Simulation summary

Formula; Space group; System; Functional; Remark; Result; experimental value
CmCl3; P63/m; -; PBEsol+U; -; cell volume per atom 24 A^3/atom; -
GeHf; #225; (0 0 1) facet, 5.4 Å film; WC; doubtful; work function Φ 4.5 eV; -
MgNiSi; #62; (1 1 0) facet, 10.1 Å film; PBEsol; -; surface energy σ 1.8 J/m2; -
CuGa4Y5; #123; (1 0 1) facet, 3.4 Å film; HISS; -; density of states within about 0.2 eV of the Fermi energy 0.841 states/eV per atom; -
ordered Zr0.6Ti0.4N; #12; hafnium dopant on a zirconium site (site 1 of 2), 1 in 15; HSE06; -; density of states within about 0.4 eV of the Fermi energy 0.302 states/eV per atom; -
CaCdCs2I6; #164; (10-10) facet, 7.1 Å film; LDA; -; E_vac − E_VBM 5.7 eV; -
AlHfZr4; #38; -; PBEsol; -; cell volume per atom 21 A^3/atom; -
N2OTi6; #162; (10-10) facet, 4.5 Å film; HSE06; -; work function Φ 3.3 eV; -
LiLuTe2; #166; (11-20) facet, 10.5 Å film; r²SCAN; -; surface energy σ 0.7 J/m2; -
LaO6Sc2Y; #31; -; PBEsol; -; Debye temperature Θ_D from the average sound velocity 557.2 K; -
Cd2Hg8S3SeTe6; #6; -; PET-MAD-S 1.6 (machine-learned potential); -; "v_t (polycrystal) 1.331 km s⁻¹; Debye temperature Θ_D from the average sound velocity 140.7 K"; -
In2Pd; #12; -; PBEsol; -; density of states within about 0.4 eV of the Fermi energy 0.376 states/eV per atom; -
strontium fluorotitanate; #166; -; PET-MAD-S 1.6+D3(BJ) (machine-learned potential); -; heat of formation -4.0 eV per atom; -
Ga3PtY3; #2; zinc dopant on a gallium site (next to 1 Ga and 3 Pt), 1 in 12; HSE06; -; density of states within about 0.4 eV of the Fermi energy 0.472 states/eV per atom; -
C3A; #139; -; WC; doubtful: it includes the strain energy of another functional's geometry; heat of formation -3.1 eV per atom; Ca3Al2O6 (Pa-3): formation enthalpy -3561 kJ/mol (298 K)
In3GaSe4; P-6m2; Sb substituting for Se (site 1 of 4), 1 in 24; r2SCAN+D4; doubtful; "total magnetic moment per cell 0.125 μ_B; largest atomic spin magnetic moment 0.034 μ_B"; -